DFT results

[LDA on r2SCAN+rVV10 geometries] slab model of the monoclinic HfO₂ (111) surface (P21/c, free-standing, 4 cation layers), zero adsorbate coverage (remark: not checked against measurements): surface energy γ (mean of both faces) = 1.65 J/m2, relative energy with the bulk monoclinic (P21/c) phase set to zero = 625.5 meV per cation, size of the vacuum-level shift from one face to the other = 0.00 eV